DFT results

With r2SCAN, we obtain for orthorhombic Pd₈Mg₂Sb [Immm] a mean ε2 over 800–2500 nm (interband only, no Drude term) of 40.
Calculations on YSc3 [Imm2] with r2SCAN yield a mean ε2 over 800–2500 nm (interband only, no Drude term) of 26.
Calculations on Y4SnTe2S [Imma] with r2SCAN+rVV10 yield a mean ε2 over 800–2500 nm (interband only, no Drude term) of 10.
With r2SCAN, we obtain for tetragonal Ru₅Ta₂TiB₂ [P4/mbm] a mean ε2 over 800–2500 nm (interband only, no Drude term) of 15.
With r2SCAN, we obtain for PtCu3 [I4/mmm] a mean ε2 over 800–2500 nm (interband only, no Drude term) of 26.
With r2SCAN, we obtain for tetragonal InCuIr₂B [P4/mmm] a mean ε2 over 800–2500 nm (interband only, no Drude term) of 6.8.
With r2SCAN, we obtain for monoclinic Ag₆Sc₂Y [C2/m] a mean ε2 over 800–2500 nm (interband only, no Drude term) of 31.
With r2SCAN, we obtain for Ru2Ga [I4/mmm] a mean ε2 over 800–2500 nm (interband only, no Drude term) of 47.
Calculations on hexagonal AgCuLa₂Si₂ [P6̄m2] with r2SCAN yield a mean ε2 over 800–2500 nm (interband only, no Drude term) of 24.
Calculations on orthorhombic Ga₃Au₄Ag₂ [Cmce] with r2SCAN yield a mean ε2 over 800–2500 nm (interband only, no Drude term) of 58.
Calculations on cubic Ni₃BaP₃ [Pm3̄n] with r2SCAN yield a mean ε2 over 800–2500 nm (interband only, no Drude term) of 41.
Calculations on monoclinic ZnAu₂Pd₂ [C2/m] with r2SCAN yield a mean ε2 over 800–2500 nm (interband only, no Drude term) of 23.
With r2SCAN, we obtain for tetragonal IrTi a mean ε2 over 800–2500 nm (interband only, no Drude term) of 9.7.
With r2SCAN, we obtain for orthorhombic NbZrAs [Pmmn] a mean ε2 over 800–2500 nm (interband only, no Drude term) of 40.
With r2SCAN, we obtain for orthorhombic Pt₃Ir₂Rh₃ [Immm] a mean ε2 over 800–2500 nm (interband only, no Drude term) of 74.
With r2SCAN, we obtain for tetragonal AlPd₆Ti [P4/mmm] a mean ε2 over 800–2500 nm (interband only, no Drude term) of 37.
With r2SCAN, we obtain for ZrNb2As [Cmcm] a mean ε2 over 800–2500 nm (interband only, no Drude term) of 32.
Calculations on orthorhombic CoNb₃B₇ [Cmcm] with r2SCAN yield a mean ε2 over 800–2500 nm (interband only, no Drude term) of 51.
Calculations on YZrP2 [P4/mmm] with r2SCAN yield a mean ε2 over 800–2500 nm (interband only, no Drude term) of 5.9.
With r2SCAN, we obtain for monoclinic AuYSi₂ [P2₁/m] a mean ε2 over 800–2500 nm (interband only, no Drude term) of 40.
Calculations on tetragonal In₂Pd₅Y [I4/mmm] with r2SCAN yield a mean ε2 over 800–2500 nm (interband only, no Drude term) of 32.
Calculations on tetragonal InMg₂LaGe [I4mm] with r2SCAN yield a mean ε2 over 800–2500 nm (interband only, no Drude term) of 32.
Calculations on Sr2CdZn4Sn3 [P-4m2] with r2SCAN yield a mean ε2 over 800–2500 nm (interband only, no Drude term) of 18.
Calculations on monoclinic Sc₄PTeSe₂ [P2/m] with r2SCAN yield a mean ε2 over 800–2500 nm (interband only, no Drude term) of 11.